First-principles data

When the Ru(0001) surface reaction step Zn(C₂H₅)(s) + RuCl₄(s) → Zn(C₂H₅)Cl(s) + RuCl₃(s), with (s) denoting an adsorbed surface species is calculated with optB88-vdW//rev-vdW-DF2 (remark: the same calculation in rev-vdW-DF2 missed its lab check; DFT didn't follow the whole path; a reactant or product has no intact minimum), the activation energy Ea (reference: reactants adsorbed separately) is 2.79 eV.
We ran optB88-vdW//rev-vdW-DF2 on the elementary step CHCHCHCC* + O* → CCHCHCC* + OH* on Mo(111) (remark: the same calculation in rev-vdW-DF2 missed its lab check) and found that its activation energy Ea (reference: reactants adsorbed separately) is 0.93 eV.